{"formula": "bixbyite indium(III) oxide", "case": "complex of a magnesium dopant on an indium site and a tin dopant on an indium site (Mg_In–Sn_In)", "xc": "HSE06", "remark": "the host may rearrange around Mg_In(+1)", "binding energy (positive if they attract) (Fermi level at the host's own trapped hole's level) [eV]": -0.08}
{"formula": "CaGeSiO5", "sg": "C2/c", "case": "phosphorus dopant on a silicon site (P_Si)", "xc": "r2SCAN with HSE06 band edges", "remark": "further charges may be stable", "unpaired electrons (charge +1)": 0.00, "unpaired electrons (charge 0)": 1}
{"formula": "InCa6O8", "sg": "Fm-3m", "case": "(1 0 0) face, outermost layer O, subsurface Ca4O2 and, on the other side, outermost layer Ca2InO4, subsurface O", "xc": "r²SCAN", "mean surface energy [J/m²]": 0.74, "mean tensile surface stress averaged over directions [N/m]": 1.7}
{"formula": "Zn4AuPt2", "sg": "Cmmm", "case": "(1 1 0) face, outermost layer half a plane of Zn, subsurface Zn and Pt", "xc": "r²SCAN", "work function [eV]": 4.45}